r2SCAN on HSE06 geometries gives a vacant O site in rock-salt magnesium monoxide (charge +1, spin 1/2, about Oh symmetry, nucleus: O with 6 Mg at 2.08 to 2.14 Å, 2.08 Å from the atom with the most spin, mean of 12 alike) (remark: in a test radical the isotropic part was over 25% off the all-electron value) an isotropic ¹⁷O HFCC of -14.6 MHz and an A$_{dip}$(¹⁷O) (A∥ = A$_{iso}$ + 2A_dip) of -3.26 MHz.
rev-vdW-DF2 gives the reaction AlH3(N(CH3)3)* → AlH3* + N(CH3)3* on Ir(111) precovered with 11.6 Al per nm² (1.03 nm² cell) (remark: this method missed its lab check on clean surfaces' barriers; the barrier may be too high, as the path starts above the reactants' lowest state; the saddle has no imaginary mode on a rigid slab; the search may have missed a lower arrangement of the layer; the clean surface's value is doubtful) a ΔΔE_TS (covered − clean, each vs. gas phase) of 1.73 eV.
r2SCAN+rVV10 gives the removal of one surface atom as AlCl3(g) on originally bare AlN(10$\bar{1}$0) in which 3.2 N per nm² were replaced by 3 Cl apiece (0.93 nm² cell) (remark: not checked against measurements; an upper bound) an E$_{removal}$ (easiest site found, any ligands from the surface) of 3.62 eV.
GGA-PBEsol predicts that SrTiO$_3$ (perovskite, 4 f.u. cell, 1 Zr in place of Ti) ((001) film at -1% biaxial strain, space group P1, pseudocubic axes a ≤ b) (remark: not checked against measurements; for one orientation of the dopants; its symmetry isn't settled) has an a-axis length of 3.908 angstrom, a unit-cell dimension b of 3.908 angstrom, a unit-cell dimension c of 4.007 angstrom, a V per formula unit of 61.18 Å3, an average inter-octahedral bond angle at the shared anions of 167.1 deg and a maximum absolute deviation of the lattice angles α, β, γ from 90° of 0.1 deg.